First-principles data

Zr_Si–C_Si in low quartz (silica) (charge 0, atom: C with 4 O at 1.36 to 1.41 Å, part of the defect) was studied in HSE06 ΔSCF on r2SCAN geometries (remark: such values missed their lab check), where its C 1s BE shift referenced to the carbon-on-silicon defect with charge 0 equals -0.58 eV.
Within r2SCAN ΔSCF on r2SCAN+rVV10 geometries, a C atom (in C8H10O2Ru; bonded to O and Ru, and to 3 Ru of the surface; one of 2 alike) of the adsorbed product of the step Ru(dmbd)(CO)3 → Ru(dmbd)(CO)2* + CO* (dmbd = 2,3-dimethylbutadiene) on Ru(0001), with a quarter layer of O in hcp hollows (2×2) (coverage 0.99 per nm²) (remark: not checked against measurements; the product may have lower forms) is found to have a chemical shift ΔE_b of the C 1s photoelectron line, aligned to vacuum by adding the pre-adsorption work function and referred to C attached to O and Ru in gas-phase Ru(dmbd)(CO)₃ of -2.45 eV, an initial-state part of the C 1s shift (relative to C bonded to O and Ru in gaseous Ru(dmbd)(CO)3, after adding the adsorbate-free surface's work function) of 0.72 eV and a final-state (screening) part of the C 1s shift (relative to C bonded to O and Ru in gaseous Ru(dmbd)(CO)3, after adding the adsorbate-free surface's work function) of -3.17 eV.
Within PBEsol ΔSCF on r2SCAN+rVV10 geometries, a C atom (in C10H10ClHf; bonded to H, 2 C and Hf; one of 10 alike) of the adsorbed product of the step O-H* + HfCp2Cl2 → O-Hf(C5H5)2Cl* + HCl on hydroxylated monoclinic HfO2(-111), with 2.3 terminal OH and 2.3 bridging OH per nm² (coverage 0.76 per nm²) (remark: not checked against measurements; the product may have lower forms) is found to have a core-level C 1s binding-energy shift (relative to C bonded to H, 2 C and Hf in gaseous HfCp2Cl2) of -0.68 eV.
A C atom (bonded to O and Ru) of intact adsorbed tricarbonyl(2,3-dimethylbutadiene)ruthenium on p(2×1)-O/Mo(110) (0.5 ML, threefold hollow) (coverage 0.89 per nm²) was studied in r2SCAN ΔSCF on r2SCAN+rVV10 geometries (remark: not checked against measurements; at best metastable, as a reacted form is lower), where its chemical shift ΔE_b of the C 1s photoelectron line, aligned to vacuum by adding the pre-adsorption work function and referred to C attached to O and Ru in gas-phase Ru(dmbd)(CO)₃ equals -1.37 eV, its initial-state part of the C 1s shift (relative to C bonded to O and Ru in gaseous Ru(dmbd)(CO)3, after adding the adsorbate-free surface's work function) equals 0.94 eV and its final-state (screening) part of the C 1s shift (relative to C bonded to O and Ru in gaseous Ru(dmbd)(CO)3, after adding the adsorbate-free surface's work function) equals -2.31 eV.
Within PBEsol ΔSCF on r2SCAN+rVV10 geometries, a C atom (bonded to H and 2 C, and to N of the surface; C-C 1.55 to 1.57 Å, C-surface N 1.49 Å) of intact adsorbed aniline on bare β-Si3N4(0001) (coverage 0.67 per nm²) (remark: not checked against measurements; the surface is metastable, as it has a lower form) is found to have a core-level C 1s binding-energy shift (relative to C bonded to H and 2 C in gaseous aniline, 1.39 and 1.39 Å from its heavy neighbours) of 2.02 eV.
A C atom (bonded to 3 C and N) of intact adsorbed tBuNH2 on bare CoSi2(111), ending in a Si-Co-Si trilayer (coverage 0.91 per nm²) was studied in r2SCAN ΔSCF on r2SCAN+rVV10 geometries (remark: not checked against measurements), where its core-level C 1s binding-energy shift (relative to C bonded to N and 3 C in gaseous tBuNH2, after adding the adsorbate-free surface's work function) equals 0.40 eV, its initial-state part of the C 1s shift (relative to C bonded to N and 3 C in gaseous tBuNH2, after adding the adsorbate-free surface's work function) equals 2.32 eV and its final-state (screening) part of the C 1s shift (relative to C bonded to N and 3 C in gaseous tBuNH2, after adding the adsorbate-free surface's work function) equals -1.92 eV.
A C atom (in C2HF3O2; bonded to 2 O and C, and to Si of the surface) of reacted CF3COOH (inserted into a surface Si-Si bond) on Cl-covered Si(100)-p(2×1) with all dimers doubly occupied (one Cl per dimer Si) (coverage 0.85 per nm²) was studied in HSE06 ΔSCF on r2SCAN+rVV10 geometries (remark: not checked against measurements; other products may be lower), where its C 1s CLS vs. the C site with 2 O and one C as bonded neighbors in gas-phase CF₃COOH equals -3.39 eV.
Within PBEsol ΔSCF on r2SCAN+rVV10 geometries, a C atom (in C10H9Ru; bonded to 2 C and Ru, and to Ir of the surface) of the adsorbed product of the step RuCp2 → C10H9Ru* + H* (RuCp2 dissociates at a C-H bond of a ring) on p(2×2)-O/Ir(111) (0.25 ML, fcc hollow) (coverage 0.98 per nm²) (remark: not checked against measurements; the product may have lower forms) is found to have a C 1s core-level shift relative to C bonded to H, 2 C and Ru in gas-phase RuCp2 (adsorbate-free surface's work function added) of -0.62 eV.
A C atom (bonded to 3 H and N; one of 2 alike) of intact adsorbed SiMe3(NMe2) on clean C54-TiSi₂(001) (coverage 0.64 per nm²) was studied in PBEsol ΔSCF on r2SCAN+rVV10 geometries (remark: not checked against measurements; the thin slab distorts; the surface is metastable, as it has a lower form; a bond of the surface opens), where its C 1s binding energy plus the adsorbate-free surface's work function, minus the 1s binding energy of C bonded to 3 H and one N in gas-phase Me3SiNMe2 equals -1.16 eV.
Within PBEsol ΔSCF on r2SCAN+rVV10 geometries, a C atom (bonded to 3 H and C) of intact adsorbed RuCpEt(CO)2 on am-Al₂O₃ with a surface OH concentration of 7.2 per nm² (coverage 0.90 per nm²) (remark: not checked against measurements; one small patch, and a learned potential made the glass; the surface is metastable, as it has a lower form) is found to have a core-level C 1s binding-energy shift (relative to C bonded to 3 H and C in gaseous RuCpEt(CO)2) of -0.36 eV.
A C atom (in C2H5O3Zn; bonded to 3 H and C) of the adsorbed product of the step O-ZnEt* + O3 → O-Zn(OOOEt)* (earlier: ZnEt2 binds at O-H and loses Et as C2H6) on hydroxylated wurtzite ZnO(0001) surface with 5.6 OH per nm² in bridge sites (coverage 0.92 per nm²) was studied in r2SCAN ΔSCF on r2SCAN+rVV10 geometries (remark: not checked against measurements; the slab has an unscreened polarization field; the product may have lower forms), where its core-level C 1s binding-energy shift (relative to C bonded to 3 H and C in gaseous ZnEt2) equals -1.87 eV, its initial-state part of the C 1s shift (relative to C bonded to 3 H and C in gaseous ZnEt2) equals -0.57 eV and its final-state (screening) part of the C 1s shift (relative to C bonded to 3 H and C in gaseous ZnEt2) equals -1.30 eV.
A C atom (bonded to 3 H and N; one of 3 alike) of intact adsorbed AlH3(NMe3) on pristine NiSi(010) in the Pnma setting with b as the smallest lattice parameter (coverage 0.89 per nm²) was studied in RPBE ΔSCF on r2SCAN+rVV10 geometries (remark: not checked against measurements; the thin slab distorts; the surface is metastable, as it has a lower form; at best metastable, as a reacted form is lower; the hole is probably overscreened in this small cell), where its core-level C 1s binding-energy shift (relative to C bonded to 3 H and N in gaseous AlH3(NMe3), after adding the adsorbate-free surface's work function) equals -0.08 eV.